Task: estimate the r2SCAN result for a neutral Mg vacancy in As3 Cs1 Mg2 Zn2 in P-4m2, #115 (32-atom cell, from the pure elements).
Answer: formation energy E_f 2.82 eV